{"compound": "hydroxylated monoclinic HfO2(-111) surface (2.3 terminal OH/nm², 2.3 bridging OH/nm²)", "system": "O atom (bonded to Ru, and to Hf of the surface; one of 2 alike) of intact adsorbed RuO4, θ = 0.76 nm⁻²", "method": "r2SCAN on r2SCAN+rVV10 geometries", "Bader charge of O (ground state) [e]": -0.81, "range of the initial-state O 1s shifts over the like atoms (highest less lowest) [eV]": 0.12}
{"compound": "α-quartz O2Si", "space_group": "#154", "system": "N interstitial defect, charge state -1", "method": "r2SCAN", "Bader charge of O (one atom 0.7 Å from the defect's centre) [e]": -0.92, "Bader charge of Si (one atom 2.0 Å from the defect's centre) [e]": 3.19, "Bader charge of Si (one atom 2.1 Å from the defect's centre) [e]": 3.19, "Bader charge of Si (one atom 2.3 Å from the defect's centre) [e]": 3.24, "Bader charge of O (one atom 2.6 Å from the defect's centre) [e]": -1.62, "Bader charge of O (one atom 2.7 Å from the defect's centre) [e]": -1.62}
{"compound": "corundum (Al2O3)", "system": "complex formed by a H interstitial defect and a H interstitial defect, charge 0, atom: O with 4 Al at 1.87 to 2.01 Å, 1.8 Å from the defect", "method": "r2SCAN", "Bader charge of O (ground state) [e]": -1.66, "change in the Bader charge of O (from the perfect crystal) [e]": 0.01}
{"compound": "monoclinic GaInO4Zn", "space_group": "#10", "system": "complex formed by substitutional Al on the Ga site and substitutional Si on the Ga site, Ga and Zn ordered in rows, charge +1, atom: O with 1 Si at 1.63 Å and 2 Zn at 2.02 to 2.03 Å, 1.6 Å from the defect", "method": "r2SCAN", "Bader charge of O (ground state) [e]": -1.52, "change in the Bader charge of O (from the perfect crystal) [e]": -0.22}